Calculated properties

At the r²SCAN on HSE06 geometries level, the As-F pair (AsSi–FO) in alpha-quartz SiO₂ (charge +1, spin 1/2, about C1 symmetry, nucleus: O with 2 Si at 1.64 Å, 2.59 Å from the atom with the most spin) (remark: this charge is never the stable one; the sign means little, as η is near 1) shows an e²qQ/h for ¹⁷O of -4.41 MHz.
At the r²SCAN on HSE06 geometries level, Ti substituting for Zr (TiZr) in baddeleyite (ZrO₂) (charge +2, spin 1, about C1 symmetry, nucleus: O with 3 Zr at 2.06 to 2.14 Å, 4.99 Å from the atom with the most spin) (remark: a lower, rearranged state exists; the sign means little, as η is near 1) shows an e²qQ/h for ¹⁷O of -1.21 MHz.
According to r²SCAN on HSE06 geometries, the N-vacancy pair (NO–VO) in monoclinic HfO₂ (charge 0, spin 1/2, on the O site with 4 Hf at a mean 2.20 Å and the O site with 3 Hf at a mean 2.08 Å, about C1 symmetry, nucleus: O with 4 Hf at 2.15 to 2.28 Å, 6.05 Å from the atom with the most spin) has an e²qQ/h for ¹⁷O of -0.94 MHz and a ∫(ρ↑ − ρ↓) dV over the atom's Voronoi cell of 0.008 electrons.
At the r²SCAN on HSE06 geometries level, Mg on Zn's site next to interstitial F in InGaZnO4 (space group P2/m) (Ga and Zn ordered in rows, charge 0, spin 1/2, about C1 symmetry, nucleus: O with 1 Ga at 1.81 Å, 1 Zn at 2.08 Å and 1 Mg at 2.18 Å, with the most spin) (remark: a lower, rearranged state exists) shows an e²qQ/h for ¹⁷O of -8.52 MHz and a ∫(ρ↑ − ρ↓) dV over the atom's Voronoi cell of 0.576 electrons.